MnTiF6 (space group Fm-3m) / WC (remark: doubtful) / conduction-band effective mass: 2.50 m₀
magnesium zinc oxide MgZn6O7 (space group R3m), neutral Zn vacancy (site 1 of 6), calculated in a cell of 42 atoms / PBE0 / M_tot per cell: 2 μB / largest atomic spin magnetic moment: 0.551 μB
Sr2CdPAs (space group Cmc21) / BEEF-vdW / harmonic average of the effective mass of holes over crystal directions: 0.316 m₀
elpasolite-type K2LiFeF6, neutral F self-interstitial, calculated in a cell of 30 atoms / DFT-r2SCAN / max. displacement of host atoms: 1.060 Å
Ga5N3As2 (space group C2) / DFT-HSE06 / calculated bandgap energy: 1.44 eV
(100) BaAg2SnS2Se2 surface (space group C2), slab thickness = 8.2 Å / DFT-r2SCAN / IP: 5.33 eV
gallium aluminum antimonide GaAl2Sb3 (space group P2), neutral Ga vacancy, calculated in a cell of 24 atoms / DFT-PBEsol / calculated largest energy gap near the Fermi level: 0.419 eV / calculated electronic gap between occupied and empty levels: 0.000 eV
Mg3RhAg2 intermetallic (space group P-3m1), neutral Rh vacancy, 48-atom supercell, elemental reference states / DFT-HSE06 (remark: doubtful: it includes the strain energy of another functional's geometry) / defect formation energy: 1.46 eV